Computed values

Crystal & Symmetry & Case & experiment & Method & Remark & Surface formation energy [J m⁻²] \\
\hline
TiSnO4 & Cmmm & (010) surface, 6.7 Å film & - & GGA-PBE & - & 0.5 \\
Ga3PAs2 & Imm2, orthorhombic & (100) face, d_slab = 8.0 Å & - & GGA-PBE & - & 0.6 \\
TaNbP2 & Imm2, orthorhombic & (100) face, d_slab = 5.0 Å & - & DFT-LDA & doubtful: it includes the strain energy of another functional's geometry & 3.1 \\
PbSnSeTe & R3m, rhombohedral & (11-20) face, d_slab = 8.8 Å & - & r²SCAN & doubtful: it includes the strain energy of another functional's geometry & 0.2 \\
TiTa & Cmmm & (100) surface, 4.9 Å film & - & GGA-PBEsol & - & 2.2 \\
CaGaGeH & P3m1 & (11-20) surface, 4.2 Å film & - & r²SCAN & - & 0.8 \\
monteponite (cadmium monoxide) & - & (110) face, d_slab = 15.2 Å & CdO (Fm-3m): mean surface energy = 0.5 J/m² (rough surface enthalpy from heat of dissolution of powder, heat of solution calorimetry) & SevenNet-l3i5 (machine-learned potential) & - & 1.1 \\
MgCdZn2O4 & Amm2, orthorhombic & (010) face, d_slab = 11.8 Å & - & MACE-MPA-0 (machine-learned potential) & - & 2.0 \\
NaMnH4 & Cmmm & (010) surface, 13.5 Å film & - & PET-OMat-S (machine-learned potential) & - & 0.1 \\
InAlP2 & P-4m2, tetragonal & (100) face, d_slab = 14.0 Å & - & r²SCAN & - & 0.9 \\
Sb4Se3Te3 & C2/m, monoclinic & (010) face, d_slab = 8.3 Å & - & PET-OMAD-S+D3(BJ) (machine-learned potential) & - & 0.7 \\
HfWO4 & P4/mmm, tetragonal & (101) face, d_slab = 5.7 Å & - & GGA-PBEsol & - & 1.1 \\
Al2BAs3 & P3m1, trigonal & (11-20) face, d_slab = 7.6 Å & - & PET-MAD-S 1.6 (machine-learned potential) & - & 0.7 \\
YPb2TaO6 & Amm2, orthorhombic & (010) face, d_slab = 9.3 Å & - & r²SCAN & doubtful: it includes the strain energy of another functional's geometry & 0.9 \\
WC-type niobium(III) nitride & P-6m2, hexagonal & (11-20) face, d_slab = 5.9 Å & - & r²SCAN & - & 3.1 \\
Pb5SSe2Te2 & R3m & (010) surface, 8.8 Å film & - & PET-OMAD-S (machine-learned potential) & - & 0.3 \\